Calculations on a dangling bond on a Si atom back-bonded to three Si atoms, with Cl added, near the interface between Si2N2O and Si(001) (1.0 Å from interface 2 on the Si side) with HISS (remark: one site in one model; the site was built around H, so may be tight; a lower structure may be missing; not checked against measurements) yield a ΔE_pass (molecular Cl2 reference, EF at Si midgap, negative if exothermic) of -1.40 eV and a reaction energy for passivation by HCl with release of 1/2 H2 (EF at Si mid-gap, negative = exothermic) of -0.38 eV.
Calculations on an As dangling bond (backed by one Al, one Ga and one In) with added Cl near the interface of Al2O3 on As-terminated In0.5Ga0.5As(001) (top interface Al2O3/In0.5Ga0.5As(001) with As termination, no. 1, 1.1 Å on the In0.5Ga0.5As side) with HISS (remark: one site in one model; the site was built around H, so may be tight; a lower structure may be missing; the passivant doesn't stay bonded at the defect; the defect moves or rebonds away from this site; not checked against measurements) yield an E_pass (vs. Cl2 molecules, EF at In0.5Ga0.5As midgap, exothermic if negative) of -2.13 eV and a passivation energy using HCl, liberating 1/2 H2, negative when exothermic, with EF at gap centre of In0.5Ga0.5As of -1.11 eV.
With HISS, we obtain for a •As≡Ga2Al dangling bond with an added Cl, near the Al2O3/GaAs(001) interface with As termination (GaAs side of interface 2 with Al2O3 (lower GaAs(001) face, As-terminated), distance 1.0 Å) (remark: one site in one model; the site was built around H, so may be tight; a lower structure may be missing; the passivant also bonds to other atoms; not checked against measurements) an E_pass (vs. Cl2 molecules, EF at GaAs midgap, exothermic if negative) of -0.48 eV and a passivation energy using HCl, liberating 1/2 H2, negative when exothermic, with EF at gap centre of GaAs of 0.54 eV.
Calculations on an O vacancy plus Cl close to the interface between monoclinic-phase HfO2(001) and amorphous SiO2 (d = 0.7 Å from interface 1 into m-HfO2) with HSE06 (remark: one site in one model; the defect moves or rebonds away from this site; not checked against measurements) yield a passivation reaction energy (negative if exothermic) exchanging atoms with Cl2 molecules (Fermi level at mid-gap of monoclinic HfO2) of -0.51 eV and a passivation reaction energy (negative if exothermic) from HCl, releasing 1/2 H2 (Fermi level at mid-gap of monoclinic HfO2) of 0.47 eV.